Computed values

orthorhombic SeO2 (selenious anhydride) (space group No. 19)
functional: HSE06
computed VBM–CBM gap: 4.4 eV

ThSi2-type YSi2 (space group I41/amd)
functional: r2SCAN
computed VBM–CBM gap: 0.0 eV
experiment: YSi2 (phase not stated): band gap 0 eV (metallic, no gap)

triclinic Be2Si6H11 (space group No. 2)
functional: r2SCAN
computed VBM–CBM gap: 2.6 eV

orthorhombic PtSnO4 (space group No. 62)
functional: HSE06
computed VBM–CBM gap: 3.1 eV

monoclinic KLa2Ga3GeAs4O2 (space group No. 11)
functional: HSE06
computed VBM–CBM gap: 0.8 eV

Mg3Sn (space group Pm-3m)
functional: r2SCAN
computed VBM–CBM gap: 0.0 eV

orthorhombic BAsO3 (space group No. 19)
functional: HSE06
computed VBM–CBM gap: 6.2 eV

orthorhombic MgAl2Ti3O10 (space group No. 38)
functional: HSE06
computed VBM–CBM gap: 4.6 eV